Relaxed structures from a DFT study of the reaction O-H* + SiBr4 → O-SiBr3* + HBr (first ligand exchange) on hydroxylated α-Al2O3(0001), with 15.3 bridging OH per nm²

They can include metastable forms, forms that only their symmetry keeps from distorting, and reference structures, such as a clean host or a free molecule. Many lattices were held, and may come from another functional. Learned potentials proposed many of the starting structures, and made any amorphous part.

A slab (49 Al, 4 Br, 21 H, 84 O and 1 Si atoms), relaxed in r2SCAN+rVV10 with the first 35 atoms held:
159
Lattice="12.5758 0 0 -6.2879 10.891 0 0 0 25" pbc="T T F"
Al 0.001 0 6
Al 8.085 1.556 6
Al 3.594 3.112 6
Al -0.897 4.668 6
Al 7.187 6.224 6
Al 2.696 7.78 6
Al -1.796 9.335 6
O 11.002 0.59 6.137
O 1.299 1.069 6.137
O 3.871 1.453 6.137
O 6.511 2.146 6.137
O 9.383 2.625 6.137
O -0.621 3.009 6.137
O 2.019 3.702 6.137
O 4.892 4.181 6.137
O 7.464 4.565 6.137
O -2.472 5.258 6.137
O 0.401 5.737 6.137
O 2.972 6.121 6.137
O 5.612 6.814 6.137
O -4.091 7.293 6.137
O -1.519 7.677 6.137
O 1.121 8.369 6.137
O 3.994 8.848 6.137
O 6.565 9.233 6.137
O -3.37 9.925 6.137
O -0.498 10.404 6.137
O 2.074 10.789 6.137
Al 5.391 1.038 7.002
Al 0.899 2.594 7.002
Al 8.984 4.149 7.002
Al 4.492 5.705 7.002
Al 0.001 7.261 7.002
Al -4.491 8.817 7.002
Al 3.594 10.373 7.002
Al 2.696 0.519 7.278
Al 10.78 2.075 7.279
Al 6.289 3.631 7.278
Al 1.797 5.187 7.278
Al -2.694 6.742 7.278
Al 5.39 8.298 7.279
Al 0.899 9.854 7.278
O 4.276 0.066 8.277
O 6.788 0.559 8.276
O 9.599 0.932 8.278
O -0.216 1.622 8.279
O 2.296 2.115 8.275
O 5.108 2.487 8.275
O 7.869 3.178 8.279
O 10.381 3.671 8.276
O 0.615 4.043 8.276
O 3.377 4.734 8.277
O 5.889 5.227 8.276
O 8.7 5.599 8.277
O -1.114 6.29 8.278
O 1.398 6.783 8.276
O 4.209 7.155 8.277
O 6.97 7.846 8.279
O -3.094 8.338 8.276
O -0.283 8.711 8.277
O 2.48 9.402 8.28
O 4.991 9.894 8.277
O -4.774 10.267 8.277
Al 8.086 1.555 9.149
Al 3.595 3.11 9.145
Al -0.897 4.667 9.148
Al -1.795 9.333 9.149
Al -6.286 10.89 9.149
Al 7.187 6.222 9.15
Al 2.696 7.778 9.15
Al 5.389 1.037 9.605
Al 0.896 2.594 9.606
Al 8.98 4.151 9.606
Al 4.488 5.706 9.606
Al -0.002 7.262 9.606
Al -4.494 8.817 9.607
Al 3.591 10.373 9.608
O 8.361 0.122 10.461
O 11.186 0.477 10.467
O 1.11 0.963 10.461
O 3.868 1.676 10.452
O 6.696 2.033 10.462
O 9.196 2.52 10.462
O -0.623 3.232 10.459
O 2.203 3.59 10.46
O 4.704 4.075 10.458
O 7.461 4.789 10.46
O -2.288 5.145 10.463
O 0.212 5.631 10.458
O 2.97 6.344 10.459
O 5.796 6.701 10.465
O 8.297 7.187 10.463
O -1.521 7.901 10.459
O 1.306 8.257 10.464
O 3.806 8.742 10.464
O 6.563 9.457 10.46
O -3.185 9.812 10.462
O -0.684 10.298 10.461
Al 2.698 0.517 11.379
Al 10.78 2.073 11.382
Al 6.288 3.628 11.383
Al 1.797 5.184 11.381
Al -2.694 6.741 11.383
Al 5.39 8.296 11.384
Al 0.9 9.852 11.384
Al 12.556 0.018 11.718
Al 8.062 1.576 11.716
Al 3.572 3.13 11.708
Al -0.921 4.689 11.714
Al 7.163 6.242 11.719
Al 2.672 7.798 11.719
Al -1.818 9.355 11.715
O 6.939 0.442 12.605
H 4.821 0.603 12.644
O 9.604 1.102 12.566
O -0.419 1.543 12.626
O 2.451 1.995 12.593
H 0.335 2.161 12.625
O 5.113 2.655 12.553
O 7.661 3.097 12.623
O -2.041 3.554 12.605
H 8.414 3.716 12.642
O 0.62 4.214 12.559
O 3.168 4.645 12.624
O 6.039 5.108 12.606
O 8.706 5.766 12.562
O -1.322 6.209 12.623
O 1.547 6.663 12.599
H -0.567 6.825 12.643
O 4.214 7.321 12.564
O 6.763 7.764 12.624
O -2.943 8.221 12.604
H 7.519 8.378 12.642
O -0.278 8.88 12.563
O 2.27 9.32 12.625
O 5.145 9.776 12.608
H 3.026 9.934 12.647
O -4.766 10.434 12.561
O -2.22 10.876 12.621
H 3.921 5.262 12.654
H 7.336 0.158 13.432
H 2.849 1.713 13.422
H -1.634 3.275 13.43
H 6.433 4.819 13.434
H 1.931 6.371 13.43
H -2.542 7.933 13.429
H 5.55 9.48 13.428
H 9.756 1.386 13.469
H 5.248 2.939 13.457
H 0.778 4.488 13.464
H 8.875 6.024 13.469
H 4.381 7.57 13.474
H -0.118 9.154 13.467
H -4.585 10.691 13.466
Br 0.86 2.452 15.608
Br 4.389 2.932 16.035
Br 2.16 5.767 16.069
Si 2.392 3.649 16.616
Br 2.19 3.459 18.792

A slab (49 Al, 4 Br, 21 H, 84 O and 1 Si atoms), relaxed in r2SCAN+rVV10 with the first 35 atoms held:
159
Lattice="12.5758 0 0 -6.2879 10.891 0 0 0 25" pbc="T T F"
Al 0.001 0 6
Al 8.085 1.556 6
Al 3.594 3.112 6
Al -0.897 4.668 6
Al 7.187 6.224 6
Al 2.696 7.78 6
Al -1.796 9.335 6
O 11.002 0.59 6.137
O 1.299 1.069 6.137
O 3.871 1.453 6.137
O 6.511 2.146 6.137
O 9.383 2.625 6.137
O -0.621 3.009 6.137
O 2.019 3.702 6.137
O 4.892 4.181 6.137
O 7.464 4.565 6.137
O -2.472 5.258 6.137
O 0.401 5.737 6.137
O 2.972 6.121 6.137
O 5.612 6.814 6.137
O -4.091 7.293 6.137
O -1.519 7.677 6.137
O 1.121 8.369 6.137
O 3.994 8.848 6.137
O 6.565 9.233 6.137
O -3.37 9.925 6.137
O -0.498 10.404 6.137
O 2.074 10.788 6.137
Al 5.39 1.038 7.002
Al 0.899 2.594 7.002
Al 8.984 4.149 7.002
Al 4.492 5.705 7.002
Al 0.001 7.261 7.002
Al -4.49 8.817 7.002
Al 3.594 10.373 7.002
Al 2.695 0.519 7.279
Al 10.78 2.075 7.279
Al 6.289 3.631 7.278
Al 1.798 5.187 7.278
Al -2.694 6.742 7.279
Al 5.39 8.298 7.279
Al 0.898 9.854 7.278
O 4.276 0.066 8.279
O 6.787 0.559 8.276
O 9.598 0.932 8.277
O -0.216 1.622 8.278
O 2.296 2.115 8.275
O 5.107 2.488 8.276
O 7.869 3.178 8.278
O 10.381 3.671 8.276
O 0.616 4.044 8.276
O 3.378 4.735 8.277
O 5.889 5.227 8.276
O 8.701 5.6 8.277
O -1.114 6.29 8.279
O 1.398 6.783 8.276
O 4.209 7.155 8.278
O 6.971 7.846 8.28
O -3.094 8.338 8.278
O -0.283 8.711 8.277
O 2.479 9.402 8.278
O 4.991 9.894 8.276
O -4.774 10.266 8.278
Al 8.086 1.555 9.149
Al 3.594 3.111 9.147
Al -0.896 4.666 9.15
Al 7.188 6.222 9.15
Al 2.696 7.779 9.148
Al -6.287 10.89 9.149
Al -1.795 9.334 9.151
Al 5.388 1.038 9.606
Al 0.896 2.594 9.607
Al 8.982 4.151 9.606
Al 4.489 5.706 9.606
Al -0.003 7.262 9.606
Al -4.494 8.818 9.608
Al 3.59 10.373 9.607
O 8.36 0.122 10.46
O 11.186 0.477 10.464
O 1.111 0.963 10.46
O 3.868 1.677 10.457
O 6.696 2.033 10.462
O 9.196 2.52 10.462
O -0.624 3.233 10.457
O 2.207 3.592 10.458
O 4.705 4.076 10.459
O 7.463 4.789 10.457
O -2.287 5.145 10.465
O 0.212 5.631 10.46
O 2.97 6.344 10.459
O 5.797 6.701 10.466
O 8.298 7.188 10.465
O -1.52 7.902 10.461
O 1.305 8.258 10.462
O 3.806 8.743 10.461
O 6.563 9.455 10.461
O -3.186 9.813 10.466
O -0.686 10.299 10.463
Al 2.695 0.519 11.382
Al 10.781 2.073 11.381
Al 6.29 3.628 11.379
Al 1.797 5.184 11.381
Al -2.692 6.741 11.383
Al 5.389 8.296 11.384
Al 0.899 9.853 11.383
Al 12.554 0.019 11.716
Al 8.064 1.576 11.717
Al 3.572 3.132 11.712
Al -0.919 4.687 11.718
Al 7.166 6.242 11.717
Al 2.67 7.798 11.714
Al -1.819 9.358 11.719
O 6.94 0.442 12.606
H 4.818 0.607 12.644
O 9.605 1.099 12.562
O -0.423 1.541 12.622
O 2.439 2.002 12.59
H 0.333 2.156 12.636
O 5.114 2.656 12.556
O 7.662 3.097 12.623
O -2.04 3.552 12.607
H 8.417 3.711 12.643
O 0.625 4.206 12.55
O 3.169 4.65 12.628
O 6.045 5.105 12.599
O 8.709 5.766 12.562
O -1.319 6.208 12.626
O 1.544 6.665 12.596
H -0.561 6.821 12.642
O 4.21 7.326 12.563
O 6.762 7.76 12.63
O -2.94 8.22 12.608
H 7.517 8.376 12.65
O -0.277 8.881 12.565
O 2.271 9.319 12.623
O 5.144 9.775 12.608
H 3.025 9.936 12.643
O -4.769 10.435 12.565
O -2.222 10.879 12.628
H 3.921 5.269 12.65
H 7.343 0.156 13.43
H 2.819 1.738 13.433
H -1.632 3.26 13.427
H 6.449 4.799 13.416
H 1.917 6.385 13.437
H -2.532 7.929 13.428
H 5.553 9.486 13.429
H 9.771 1.365 13.467
H 5.273 2.909 13.467
H 0.818 4.432 13.461
H 8.878 6.026 13.468
H 4.344 7.621 13.465
H -0.109 9.148 13.469
H -4.603 10.709 13.468
Br 4.857 5.824 15.702
Br 3.736 2.423 15.925
Br 1.338 5.13 15.964
Si 3.355 4.49 16.57
Br 3.472 4.572 18.759

A slab (49 Al, 4 Br, 21 H, 84 O and 1 Si atoms), relaxed in r2SCAN+rVV10 with the first 35 atoms held:
159
Lattice="12.5758 0 0 -6.2879 10.891 0 0 0 25" pbc="T T F"
Al 0.001 0 6
Al 8.085 1.556 6
Al 3.594 3.112 6
Al -0.897 4.668 6
Al 7.187 6.224 6
Al 2.696 7.78 6
Al -1.796 9.335 6
O 11.002 0.59 6.137
O 1.299 1.069 6.137
O 3.871 1.453 6.137
O 6.511 2.146 6.137
O 9.383 2.625 6.137
O -0.621 3.009 6.137
O 2.019 3.702 6.137
O 4.892 4.181 6.137
O 7.464 4.565 6.137
O -2.472 5.258 6.137
O 0.401 5.737 6.137
O 2.972 6.121 6.137
O 5.612 6.814 6.137
O -4.091 7.293 6.137
O -1.519 7.677 6.137
O 1.121 8.369 6.137
O 3.994 8.848 6.137
O 6.565 9.233 6.137
O -3.37 9.925 6.137
O -0.498 10.404 6.137
O 2.074 10.789 6.137
Al 5.391 1.038 7.002
Al 0.899 2.594 7.002
Al 8.984 4.149 7.002
Al 4.492 5.705 7.002
Al 0.001 7.261 7.002
Al -4.491 8.817 7.002
Al 3.594 10.373 7.002
Al 2.696 0.519 7.278
Al 10.78 2.075 7.278
Al 6.289 3.631 7.278
Al 1.798 5.187 7.278
Al -2.694 6.742 7.278
Al 5.39 8.298 7.278
Al 0.899 9.854 7.278
O 4.277 0.066 8.278
O 6.788 0.56 8.276
O 9.598 0.932 8.276
O -0.215 1.623 8.277
O 2.297 2.116 8.276
O 5.108 2.488 8.277
O 7.869 3.178 8.278
O 10.381 3.671 8.275
O 0.616 4.044 8.277
O 3.377 4.734 8.279
O 5.889 5.227 8.277
O 8.7 5.6 8.277
O -1.113 6.29 8.277
O 1.398 6.782 8.276
O 4.209 7.154 8.278
O 6.971 7.845 8.279
O -3.093 8.338 8.276
O -0.282 8.711 8.277
O 2.479 9.401 8.278
O 4.991 9.894 8.275
O -4.774 10.267 8.276
Al 0.001 -0.001 9.146
Al 8.087 1.555 9.149
Al 3.596 3.11 9.149
Al -0.896 4.667 9.147
Al 2.696 7.778 9.149
Al -1.795 9.334 9.149
Al 7.187 6.222 9.151
Al 5.39 1.038 9.606
Al 0.897 2.595 9.606
Al 8.98 4.151 9.606
Al 4.489 5.706 9.607
Al -0.002 7.262 9.606
Al -4.493 8.818 9.606
Al 3.591 10.374 9.606
O 8.359 0.121 10.457
O 11.19 0.48 10.458
O 1.112 0.964 10.459
O 3.87 1.678 10.457
O 6.696 2.034 10.465
O 9.195 2.52 10.46
O -0.623 3.233 10.457
O 2.204 3.589 10.466
O 4.704 4.076 10.464
O 7.462 4.79 10.461
O -2.288 5.147 10.46
O 0.213 5.632 10.46
O 2.97 6.344 10.461
O 5.797 6.701 10.465
O 8.297 7.188 10.463
O -1.521 7.901 10.459
O 1.305 8.256 10.464
O 3.805 8.742 10.46
O 6.563 9.456 10.456
O -3.184 9.812 10.462
O -0.684 10.299 10.462
Al 2.697 0.517 11.378
Al 10.78 2.073 11.38
Al 6.291 3.629 11.383
Al 1.796 5.184 11.384
Al -2.694 6.741 11.381
Al 5.39 8.298 11.382
Al 0.9 9.852 11.382
Al 12.556 0.021 11.712
Al 8.065 1.575 11.718
Al 3.572 3.131 11.717
Al -0.923 4.687 11.712
Al 7.164 6.246 11.719
Al 2.673 7.799 11.717
Al -1.818 9.355 11.716
O 6.942 0.441 12.606
H 4.824 0.6 12.642
O 9.609 1.095 12.55
O -0.422 1.539 12.628
O 2.451 1.993 12.599
H 0.329 2.158 12.649
O 5.115 2.655 12.562
O 7.664 3.097 12.626
O -2.049 3.554 12.593
H 8.423 3.709 12.64
O 0.617 4.215 12.56
O 3.168 4.649 12.63
O 6.043 5.109 12.608
H 3.923 5.266 12.65
O 8.706 5.769 12.562
O -1.322 6.208 12.622
O 1.551 6.664 12.607
H -0.569 6.824 12.643
O 4.214 7.324 12.564
O 6.761 7.768 12.626
O -2.94 8.221 12.605
H 7.514 8.386 12.643
O -0.276 8.879 12.562
O 2.273 9.321 12.622
O 5.136 9.781 12.591
H 3.027 9.937 12.636
O -4.766 10.432 12.553
O -2.219 10.876 12.622
H 7.345 0.151 13.429
H 2.852 1.691 13.419
H -1.681 3.276 13.436
H 6.451 4.817 13.428
H 1.957 6.376 13.429
H -2.537 7.932 13.428
H 5.516 9.514 13.433
H 9.803 1.318 13.462
H 5.285 2.913 13.469
H 0.75 4.505 13.464
H 8.878 6.032 13.467
H 4.381 7.593 13.468
H -0.11 9.142 13.468
H -4.605 10.687 13.463
Br 1.305 2.857 15.719
Br 10.366 2.114 15.943
Br 6.515 10.333 15.916
Si -0.189 1.5 16.565
Br -0.096 1.573 18.756

A slab (49 Al, 3 Br, 20 H, 84 O and 1 Si atoms), relaxed in r2SCAN+rVV10 with the first 35 atoms held:
157
Lattice="12.5758 0 0 -6.2879 10.891 0 0 0 25" pbc="T T F"
Al 0.001 0 6
Al 8.085 1.556 6
Al 3.594 3.112 6
Al -0.897 4.668 6
Al 7.187 6.224 6
Al 2.696 7.78 6
Al -1.796 9.335 6
O 11.002 0.59 6.137
O 1.299 1.069 6.137
O 3.871 1.453 6.137
O 6.511 2.146 6.137
O 9.383 2.625 6.137
O -0.621 3.009 6.137
O 2.019 3.702 6.137
O 4.892 4.181 6.137
O 7.464 4.565 6.137
O -2.472 5.258 6.137
O 0.401 5.737 6.137
O 2.972 6.121 6.137
O 5.612 6.814 6.137
O -4.091 7.293 6.137
O -1.519 7.677 6.137
O 1.121 8.369 6.137
O 3.994 8.848 6.137
O 6.565 9.233 6.137
O -3.37 9.925 6.137
O -0.498 10.404 6.137
O 2.074 10.789 6.137
Al 5.391 1.038 7.002
Al 0.899 2.594 7.002
Al 8.984 4.149 7.002
Al 4.492 5.705 7.002
Al 0.001 7.261 7.002
Al -4.491 8.817 7.002
Al 3.594 10.373 7.002
Al 2.696 0.518 7.275
Al 10.779 2.075 7.277
Al 6.29 3.631 7.277
Al 1.797 5.188 7.279
Al -2.694 6.743 7.279
Al 5.39 8.298 7.281
Al 0.899 9.856 7.278
O 4.278 0.067 8.273
O 6.79 0.562 8.275
O 9.6 0.933 8.276
O -0.215 1.621 8.277
O 2.297 2.11 8.267
O 5.11 2.487 8.273
O 7.871 3.18 8.278
O 10.382 3.672 8.273
O 0.617 4.046 8.277
O 3.375 4.738 8.286
O 5.888 5.226 8.271
O 8.702 5.6 8.276
O -1.109 6.289 8.28
O 1.401 6.786 8.285
O 4.2 7.15 8.292
O 6.971 7.846 8.275
O -3.092 8.339 8.272
O -0.277 8.711 8.28
O 2.474 9.403 8.284
O 4.989 9.893 8.275
O -4.775 10.267 8.274
Al 3.599 3.102 9.139
Al -0.899 4.664 9.148
Al 7.186 6.222 9.147
Al -1.794 9.337 9.145
Al 6.288 10.885 9.149
Al 8.089 1.559 9.151
Al 2.691 7.788 9.168
Al 5.396 1.038 9.605
Al 0.889 2.579 9.595
Al 8.984 4.154 9.607
Al 4.488 5.707 9.612
Al -0.001 7.269 9.61
Al -4.492 8.819 9.603
Al 3.591 10.376 9.61
O -0.618 3.241 10.45
O 2.216 3.559 10.43
O 5.803 6.7 10.448
O -1.525 7.903 10.449
O 8.362 0.128 10.458
O 11.189 0.482 10.461
O 1.113 0.96 10.457
O 3.877 1.674 10.457
O 6.701 2.039 10.462
O 9.203 2.526 10.463
O 4.711 4.073 10.453
O 7.466 4.792 10.457
O -2.278 5.151 10.46
O 0.234 5.649 10.477
O 2.935 6.344 10.508
O 8.299 7.19 10.455
O 1.305 8.242 10.505
O 3.8 8.739 10.457
O 6.563 9.458 10.451
O -3.185 9.817 10.455
O -0.681 10.301 10.45
Al 1.815 5.109 11.318
Al 2.697 0.519 11.381
Al 10.79 2.084 11.386
Al 6.298 3.634 11.385
Al -2.699 6.748 11.379
Al 5.398 8.3 11.373
Al 0.902 9.867 11.388
Al 12.554 0.018 11.72
Al 8.07 1.584 11.721
Al 3.594 3.121 11.708
Al -0.914 4.707 11.721
Al 7.166 6.248 11.715
Al -1.82 9.363 11.704
Al 2.685 7.81 11.765
O 0.651 4.277 12.508
O 4.255 7.313 12.504
O -0.275 8.893 12.532
O 6.936 0.456 12.599
H 4.824 0.604 12.644
O 9.614 1.116 12.563
O -0.412 1.548 12.616
O 2.442 2.015 12.591
H 0.362 2.138 12.624
O 5.121 2.663 12.567
O 7.667 3.106 12.621
O -2.021 3.569 12.608
H 8.417 3.727 12.646
O 3.161 4.663 12.561
O 6.04 5.116 12.596
H 3.902 5.294 12.596
O 8.709 5.771 12.556
O -1.325 6.231 12.61
H -0.622 6.9 12.624
O 6.77 7.771 12.61
O -2.941 8.232 12.597
H 7.524 8.385 12.639
O 2.285 9.356 12.617
O 5.132 9.782 12.584
H 3.039 9.972 12.642
O -4.763 10.441 12.553
O -2.22 10.882 12.615
O 1.653 6.812 13
H 7.297 0.17 13.444
H 2.808 1.739 13.437
H -1.637 3.292 13.445
H 0.91 4.305 13.433
H 6.417 4.843 13.438
H 4.46 7.439 13.434
H -2.562 7.962 13.439
H 5.446 9.496 13.446
H 9.775 1.359 13.476
H 5.283 2.917 13.476
H 8.885 6.019 13.465
H -0.166 9.124 13.458
H -4.586 10.652 13.47
Si 1.661 6.845 14.58
Br -0.061 7.911 15.54
Br 1.564 4.838 15.566
Br 3.427 7.802 15.568

A slab (49 Al, 3 Br, 20 H, 84 O and 1 Si atoms), relaxed in r2SCAN+rVV10 with the first 35 atoms held:
157
Lattice="12.5758 0 0 -6.2879 10.891 0 0 0 25" pbc="T T F"
Al 0.001 0 6
Al 8.085 1.556 6
Al 3.594 3.112 6
Al -0.897 4.668 6
Al 7.187 6.224 6
Al 2.696 7.78 6
Al -1.796 9.335 6
O 11.002 0.59 6.137
O 1.299 1.069 6.137
O 3.871 1.453 6.137
O 6.511 2.146 6.137
O 9.383 2.625 6.137
O -0.621 3.009 6.137
O 2.019 3.702 6.137
O 4.892 4.181 6.137
O 7.464 4.565 6.137
O -2.472 5.258 6.137
O 0.401 5.737 6.137
O 2.972 6.121 6.137
O 5.612 6.814 6.137
O -4.091 7.293 6.137
O -1.519 7.677 6.137
O 1.121 8.369 6.137
O 3.994 8.848 6.137
O 6.565 9.233 6.137
O -3.37 9.925 6.137
O -0.498 10.404 6.137
O 2.074 10.789 6.137
Al 5.391 1.038 7.002
Al 0.899 2.594 7.002
Al 8.984 4.149 7.002
Al 4.492 5.705 7.002
Al 0.001 7.261 7.002
Al -4.491 8.817 7.002
Al 3.594 10.373 7.002
Al 2.696 0.518 7.275
Al 10.778 2.075 7.277
Al 6.29 3.631 7.278
Al 1.798 5.188 7.279
Al -2.694 6.743 7.278
Al 5.39 8.298 7.281
Al 0.9 9.856 7.279
O 4.278 0.067 8.274
O 6.79 0.562 8.275
O 9.599 0.933 8.276
O -0.215 1.621 8.276
O 2.298 2.11 8.267
O 5.11 2.487 8.274
O 7.871 3.18 8.278
O 10.381 3.671 8.273
O 0.617 4.046 8.277
O 3.375 4.738 8.287
O 5.888 5.225 8.272
O 8.701 5.6 8.276
O -1.109 6.289 8.28
O 1.401 6.786 8.285
O 4.199 7.15 8.291
O 6.971 7.846 8.274
O -3.092 8.339 8.272
O -0.277 8.711 8.28
O 2.473 9.403 8.283
O 4.989 9.893 8.275
O -4.774 10.267 8.274
Al 3.599 3.101 9.14
Al -0.899 4.663 9.146
Al 7.185 6.222 9.147
Al -1.794 9.337 9.145
Al 6.289 10.886 9.149
Al 8.089 1.558 9.153
Al 2.691 7.789 9.167
Al 5.397 1.038 9.606
Al 0.889 2.579 9.594
Al 8.982 4.154 9.608
Al 4.487 5.707 9.614
Al -0.001 7.269 9.609
Al -4.491 8.819 9.603
Al 3.591 10.377 9.61
O -0.619 3.243 10.448
O 2.217 3.557 10.431
O 5.804 6.701 10.446
O -1.525 7.903 10.45
O 8.361 0.129 10.458
O 11.19 0.483 10.461
O 1.114 0.961 10.457
O 3.878 1.674 10.457
O 6.7 2.038 10.464
O 9.202 2.526 10.464
O 4.708 4.074 10.459
O 7.465 4.792 10.458
O -2.278 5.152 10.458
O 0.234 5.65 10.476
O 2.934 6.342 10.511
O 8.299 7.189 10.454
O 1.304 8.24 10.506
O 3.802 8.738 10.452
O 6.565 9.46 10.45
O -3.184 9.817 10.455
O -0.68 10.3 10.454
Al 1.815 5.106 11.315
Al 2.698 0.517 11.381
Al 10.789 2.086 11.386
Al 6.297 3.634 11.387
Al -2.701 6.749 11.378
Al 5.4 8.305 11.37
Al 0.903 9.864 11.39
Al 12.555 0.022 11.719
Al 8.069 1.582 11.724
Al 3.592 3.119 11.711
Al -0.914 4.71 11.719
Al 7.165 6.248 11.714
Al -1.818 9.361 11.706
Al 2.686 7.809 11.764
O 0.653 4.267 12.498
O 4.258 7.329 12.496
O -0.279 8.883 12.542
O 6.938 0.449 12.604
H 4.825 0.601 12.644
O 9.616 1.118 12.561
O -0.412 1.552 12.614
O 2.444 2.01 12.592
H 0.359 2.146 12.624
O 5.121 2.662 12.567
O 7.665 3.105 12.622
O -2.021 3.573 12.607
H 8.414 3.726 12.647
O 3.15 4.657 12.576
O 6.035 5.119 12.596
H 3.896 5.281 12.615
O 8.708 5.771 12.555
O -1.324 6.236 12.609
H -0.621 6.907 12.618
O 6.77 7.772 12.61
O -2.949 8.234 12.592
H 7.526 8.384 12.638
O 2.297 9.359 12.605
O 5.136 9.787 12.585
H 3.05 9.976 12.622
O -4.763 10.441 12.553
O -2.219 10.88 12.615
O 1.656 6.82 13.01
H 7.299 0.157 13.447
H 2.81 1.731 13.436
H -1.642 3.301 13.448
H 0.876 4.341 13.429
H 6.4 4.851 13.443
H 4.486 7.38 13.427
H -2.58 7.967 13.438
H 5.46 9.489 13.439
H 9.781 1.347 13.477
H 5.293 2.9 13.479
H 8.885 6.012 13.465
H -0.148 9.129 13.462
H -4.588 10.655 13.469
Si 1.689 6.847 14.589
Br 0.567 5.18 15.566
Br 3.702 6.723 15.564
Br 0.786 8.648 15.577

A slab (49 Al, 3 Br, 20 H, 84 O and 1 Si atoms), relaxed in r2SCAN+rVV10 with the first 35 atoms held:
157
Lattice="12.5758 0 0 -6.2879 10.891 0 0 0 25" pbc="T T F"
Al 0.001 0 6
Al 8.085 1.556 6
Al 3.594 3.112 6
Al -0.897 4.668 6
Al 7.187 6.224 6
Al 2.696 7.78 6
Al -1.796 9.335 6
O 11.002 0.59 6.137
O 1.299 1.069 6.137
O 3.871 1.453 6.137
O 6.511 2.146 6.137
O 9.383 2.625 6.137
O -0.621 3.009 6.137
O 2.019 3.702 6.137
O 4.892 4.181 6.137
O 7.464 4.565 6.137
O -2.472 5.258 6.137
O 0.401 5.737 6.137
O 2.972 6.121 6.137
O 5.612 6.814 6.137
O -4.091 7.293 6.137
O -1.519 7.677 6.137
O 1.121 8.369 6.137
O 3.994 8.848 6.137
O 6.565 9.233 6.137
O -3.37 9.925 6.137
O -0.498 10.404 6.137
O 2.074 10.789 6.137
Al 5.391 1.038 7.002
Al 0.899 2.594 7.002
Al 8.984 4.149 7.002
Al 4.492 5.705 7.002
Al 0.001 7.261 7.002
Al -4.491 8.817 7.002
Al 3.594 10.373 7.002
Al 2.695 0.519 7.282
Al 10.78 2.072 7.278
Al 6.29 3.63 7.278
Al 1.799 5.186 7.278
Al -2.695 6.743 7.274
Al 5.39 8.299 7.28
Al 0.901 9.856 7.275
O 4.277 0.071 8.279
O 6.788 0.558 8.273
O 9.601 0.93 8.275
O -0.213 1.623 8.278
O 2.296 2.126 8.294
O 5.111 2.493 8.285
O 7.872 3.175 8.275
O 10.38 3.669 8.27
O 0.623 4.044 8.287
O 3.378 4.726 8.289
O 5.884 5.219 8.281
O 8.698 5.597 8.27
O -1.119 6.292 8.267
O 1.399 6.781 8.274
O 4.204 7.148 8.279
O 6.971 7.845 8.274
O -3.092 8.341 8.271
O -0.284 8.713 8.274
O 2.479 9.402 8.272
O 4.992 9.893 8.274
O -4.773 10.269 8.275
Al 8.09 1.55 9.149
Al -0.907 4.667 9.134
Al 7.187 6.221 9.143
Al 2.694 7.784 9.15
Al -1.798 9.339 9.147
Al 0.002 -0.001 9.155
Al 3.605 3.109 9.167
Al 5.395 1.038 9.612
Al 0.899 2.592 9.617
Al 8.976 4.143 9.602
Al 4.493 5.703 9.612
Al -0.008 7.279 9.589
Al -4.493 8.818 9.604
Al 3.596 10.367 9.608
O 7.464 4.787 10.45
O 0.175 5.639 10.423
O 8.31 7.184 10.445
O 3.808 8.728 10.446
O 8.366 0.116 10.456
O 11.191 0.474 10.462
O 1.113 0.964 10.463
O 3.867 1.682 10.457
O 6.708 2.034 10.454
O 9.202 2.515 10.459
O -0.626 3.233 10.453
O 2.219 3.617 10.532
O 4.683 4.086 10.516
O -2.297 5.141 10.455
O 2.963 6.302 10.472
O 5.807 6.701 10.451
O -1.518 7.902 10.453
O 1.316 8.244 10.451
O 6.567 9.458 10.453
O -3.179 9.811 10.455
O -0.675 10.295 10.461
Al 1.704 5.214 11.305
Al 2.697 0.507 11.38
Al 10.783 2.061 11.383
Al 6.306 3.634 11.39
Al -2.691 6.743 11.375
Al 5.402 8.297 11.396
Al 0.92 9.834 11.38
Al 12.554 0.005 11.733
Al 8.068 1.57 11.716
Al -0.951 4.676 11.702
Al 7.192 6.252 11.701
Al 2.726 7.776 11.725
Al -1.806 9.351 11.711
Al 3.595 3.114 11.766
O 5.162 2.622 12.525
O 0.617 4.232 12.523
O 1.59 6.62 12.532
O 6.954 0.426 12.609
H 4.829 0.589 12.631
O 9.608 1.097 12.561
O -0.42 1.538 12.62
O 2.443 1.97 12.585
H 0.342 2.143 12.639
O 7.665 3.094 12.619
O -2.044 3.545 12.608
O 6.042 5.135 12.562
O 8.721 5.761 12.551
O -1.315 6.207 12.605
H -0.582 6.847 12.604
O 4.256 7.368 12.579
O 6.798 7.77 12.595
O -2.933 8.219 12.593
H 7.545 8.392 12.622
O -0.266 8.861 12.563
O 2.281 9.293 12.61
O 5.121 9.772 12.578
O -4.76 10.422 12.553
O -2.212 10.865 12.615
H 8.419 3.709 12.662
H 4.528 6.441 12.661
H 3.048 9.893 12.658
O 3.265 4.484 13.04
H 7.369 0.14 13.428
H 2.771 1.68 13.443
H 5.432 2.631 13.444
H -1.641 3.26 13.434
H 0.695 4.524 13.436
H 6.336 4.911 13.449
H -2.556 7.939 13.431
H 5.36 9.405 13.433
H 9.776 1.346 13.47
H 8.866 6.021 13.462
H 1.618 6.515 13.485
H -0.116 9.159 13.461
H -4.587 10.625 13.473
Si 3.37 4.524 14.612
Br 4.896 5.853 15.499
Br 3.76 2.537 15.574
Br 1.459 5.217 15.585
